Simulation summary

When tetragonal Sr$_2$Ag$_2$In (No. 127) is calculated with DFT (r2SCAN), the plasma energy is 4.21 eV, the RMS Fermi velocity is 5.71 ×10⁵ m/s, the electrical resistivity times electron MFP is 17.6 ×10⁻¹⁶ Ω m², the smallest principal plasma frequency is 4.12 eV, the highest plasma frequency ω$_p$ in any direction is 4.38 eV and the resistivity scaling figure of merit ρλ for the best axis is 15.9 ×10⁻¹⁶ Ω m².

We ran r²SCAN+rVV10 on monoclinic K$_2$CeScS$_4$ (No. 10) and found that its effective electron mass in the b direction is 0.67 m0, its effective electron mass at 3° to the a direction is 0.78 m0 and its m$_e$* at 3° from the ab-plane normal is 1.2 m0.

When Mo3As7 (Im-3m) is calculated with DFT (r2SCAN), the Mo 4d contribution to N(E$_F$) in states per eV per Mo atom is 0.78, the As 4s contribution to N(E$_F$) in states per eV per As atom is 0.016 and the As 4p contribution to N(E$_F$) in states per eV per As atom is 0.42.

When rhombohedral Mg$_6$Ga$_5$N (No. 167) is calculated with DFT (r2SCAN), the reflectance at 450 nm is 60 %, the reflectance at 550 nm is 58 %, the reflectance at 633 nm is 56 % and the reflectance at 650 nm is 56 %.

We ran DFT (r2SCAN) on rhombohedral ScAlO$_3$ (No. 148) and found that its electronic band gap at the r2SCAN level without SOC is 5.04 eV.

We ran DFT (r2SCAN) on tetragonal Sc$_2$Pd$_9$Ag (No. 123) and found that its interband contribution to ε$_2$ at 0.5 eV is 75, its interband contribution to ε$_2$ at 0.75 eV is 36, its interband contribution to ε$_2$ at 1 eV is 22, its interband contribution to ε$_2$ at 1.25 eV is 21, its interband contribution to ε$_2$ at 1.5 eV is 20 and its interband contribution to ε$_2$ at 2 eV is 21.

When tetragonal Cr$_2$NiRh$_5$ (No. 139) is calculated with DFT (r2SCAN), the V$_{zz}$ at the Cr nucleus is 0.85 ×10²¹ V/m², the η$_Q$(Cr) is 0.74, the magnitude of e²qQ/h at the Cr site is 3.09 MHz, the highest nuclear quadrupole resonance frequency of chromium is 1.68 MHz, the V$_{zz}$ at the Ni nucleus is -1.25 ×10²¹ V/m² and the η$_Q$(Ni) is 0.00.

We ran DFT (r2SCAN) on rhombohedral SrPd$_4$In$_2$Ga (No. 166) and found that its calculated band-gap energy is 0.00 eV.

We ran DFT (r2SCAN) on Ta2Rh3 (Fdd2) and found that its Ta 5d contribution to N(E$_F$) in states per eV per Ta atom is 0.79 and its Rh 4d contribution to N(E$_F$) in states per eV per Rh atom is 0.43.

When monoclinic Na$_2$MoS$_4$ (No. 11) is calculated with r²SCAN+rVV10, the convex hull distance ΔE$_{hull}$ is 61 meV/atom, the cohesive energy is 3.88 eV/atom and the ρ is 2.70 g/cm3.

We ran DFT (r2SCAN) on trigonal ThScZn$_2$Ga$_2$ (No. 164) and found that its average partial charge on thorium by Bader partitioning is 1.49 e, its average partial charge on scandium by Bader partitioning is 1.47 e, its average partial charge on zinc by Bader partitioning is -0.54 e and its average partial charge on gallium by Bader partitioning is -0.94 e.

We ran DFT (r2SCAN) on CePd2Al3 (#191) and found that its CIELAB lightness L* is 73, its color coordinate a* is 10, its b* is 8 and its CIELAB chroma is 13.

We ran r²SCAN+rVV10 on CaAgBi2 (P4/mmm) and found that its σ$_{abs}$/V for a small spherical nanoparticle in water at λ = 400–700 nm is 23 μm²/μm³ and its σ$_{abs}$/V for a small spherical nanoparticle in water at λ = 700–1350 nm is 4.7 μm²/μm³.

When tetragonal FrNa$_2$NbSe$_4$ (No. 121) is calculated with r²SCAN+rVV10, the nearest-neighbour bond length d(Nb–Se) is 2.41 angstrom, the nearest-neighbour bond length d(Na–Se) is 2.92 angstrom and the nearest-neighbour bond length d(Fr–Se) is 3.66 angstrom.

We ran DFT (r2SCAN) on Mn2Co4GaAl (P4/mmm) and found that its λ$_{dip}$ (reflectance) is 720 nm and its dip reflectivity R$_{dip}$ is 43 %.

We ran r²SCAN+U on monoclinic NaTiCl$_2$F$_2$ (No. 15) and found that its Néel temperature T$_N$ is 0.78 K, its T$_{MF}$ is 1.9 K, its asymptotic Curie temperature is -1.9 K, its magnon bandwidth W is 0.96 meV and its highest magnon speed is 0.49 km s⁻¹.